First-principles data

HfTiV2Si4 (Pmmm)
functional: MACE-MPA-0 (machine-learned potential)
Voigt–Reuss–Hill shear modulus: 48.54 GPa
VRH-averaged elastic modulus E: 130.9 GPa
ν_VRH: 0.349
longitudinal sound velocity vl (polycrystalline): 5.722 km/s
isotropic aggregate VS: 2.758 km/s
θD^el: 380.0 K

tetragonal Au₇Cu (I4/mmm)
functional: DFT (PBEsol)
Voigt–Reuss–Hill shear modulus: 27.48 GPa
VRH-averaged elastic modulus E: 78.33 GPa
C11: 194.3 GPa
C12: 163.2 GPa
C13: 164.0 GPa
C33: 196.1 GPa

trigonal ScSiS₃ (P-31m)
functional: r2SCAN+D3(BJ)
Voigt–Reuss–Hill shear modulus: 21.08 GPa
VRH-averaged elastic modulus E: 52.58 GPa
C11: 126.1 GPa
C12: 29.67 GPa
C13: 8.05 GPa

ZrRuIr2 (P4/mmm)
functional: MACE-MPA-0 (machine-learned potential)
Voigt–Reuss–Hill shear modulus: 128.9 GPa
VRH-averaged elastic modulus E: 329.6 GPa
C11: 359.7 GPa
C12: 194.6 GPa
C13: 190.1 GPa
C33: 360.1 GPa

La2O3 (P-3m1), on the lattice of Pu2O3
functional: DFT (PBEsol)
Voigt–Reuss–Hill shear modulus: 63.40 GPa
VRH-averaged elastic modulus E: 172.6 GPa
C11: 337.2 GPa
C12: 237.6 GPa
C13: 166.1 GPa

Cr2AlC (R3m)
functional: MACE-MPA-0 (machine-learned potential)
Voigt–Reuss–Hill shear modulus: 100.2 GPa
VRH-averaged elastic modulus E: 252.1 GPa
C11: 315.5 GPa
C12: 101.8 GPa
C13: 108.9 GPa
C33: 290.7 GPa
experimental value: Cr2AlC (P63/mmc): shear modulus = 116 GPa (sample of density 5.1 g/cm3), Young's modulus = 282 GPa (polycrystal, 298 K, dense hot-pressed sample)

tetragonal Mo₄Al (I4/m)
functional: EAM (force field)
Voigt–Reuss–Hill shear modulus: 86.49 GPa
VRH-averaged elastic modulus E: 223.7 GPa
C11: 292.3 GPa
C12: 125.1 GPa
C13: 117.8 GPa
C33: 314.3 GPa

monoclinic Y₂Mg₃Si₂ (C2/m)
functional: PET-OMat-S (machine-learned potential)
Voigt–Reuss–Hill shear modulus: 41.45 GPa
VRH-averaged elastic modulus E: 100.7 GPa
ν_VRH: 0.215
longitudinal sound velocity vl (polycrystalline): 5.873 km/s
isotropic aggregate VS: 3.539 km/s
θD^el: 415.8 K

monoclinic Ag₃Rh₃Ni₆Al₄ (Cm)
functional: MACE-MPA-0 (machine-learned potential)
Voigt–Reuss–Hill shear modulus: 49.75 GPa
VRH-averaged elastic modulus E: 134.4 GPa
ν_VRH: 0.351
longitudinal sound velocity vl (polycrystalline): 5.071 km/s
isotropic aggregate VS: 2.429 km/s
θD^el: 342.0 K

monoclinic MgAgGaTe₃ (Cm)
functional: PET-MAD-S 1.6 (machine-learned potential)
Voigt–Reuss–Hill shear modulus: 14.65 GPa
VRH-averaged elastic modulus E: 39.30 GPa
ν_VRH: 0.341
longitudinal sound velocity vl (polycrystalline): 3.454 km/s
isotropic aggregate VS: 1.696 km/s
θD^el: 179.0 K

orthorhombic MgZr₃Ir₂NiIn₂ (Amm2)
functional: SevenNet-0 (machine-learned potential)
Voigt–Reuss–Hill shear modulus: 20.98 GPa
VRH-averaged elastic modulus E: 59.37 GPa
ν_VRH: 0.415
longitudinal sound velocity vl (polycrystalline): 3.906 km/s
isotropic aggregate VS: 1.488 km/s
θD^el: 188.6 K

In4AlPSb4 (R3m)
functional: PET-OMAD-S (machine-learned potential)
Voigt–Reuss–Hill shear modulus: 21.50 GPa
VRH-averaged elastic modulus E: 55.92 GPa
C11: 78.66 GPa
C12: 30.85 GPa
C13: 28.87 GPa
C33: 86.34 GPa

tetragonal La₄CuIn₃ (P4/mmm)
functional: PET-OMat-S (machine-learned potential)
Voigt–Reuss–Hill shear modulus: 18.35 GPa
VRH-averaged elastic modulus E: 48.73 GPa
C11: 58.70 GPa
C12: 39.17 GPa
C13: 41.57 GPa
C33: 61.97 GPa

trigonal RbNiO₆I (P312)
functional: r2SCAN meta-GGA
Voigt–Reuss–Hill shear modulus: 30.91 GPa
VRH-averaged elastic modulus E: 79.39 GPa
C11: 174.9 GPa
C12: 67.83 GPa
C13: 22.01 GPa

orthorhombic MnFe₄Pt₃Co₄ (Pmmm)
functional: MACE-MPA-0 (machine-learned potential)
Voigt–Reuss–Hill shear modulus: 81.72 GPa
VRH-averaged elastic modulus E: 212.5 GPa
ν_VRH: 0.300
longitudinal sound velocity vl (polycrystalline): 4.923 km/s
isotropic aggregate VS: 2.631 km/s
θD^el: 373.2 K

monoclinic Co₃Au₇ (C2/m)
functional: MACE-MPA-0 (machine-learned potential)
Voigt–Reuss–Hill shear modulus: 31.93 GPa
VRH-averaged elastic modulus E: 88.68 GPa
ν_VRH: 0.389
longitudinal sound velocity vl (polycrystalline): 3.324 km/s
isotropic aggregate VS: 1.419 km/s
θD^el: 188.4 K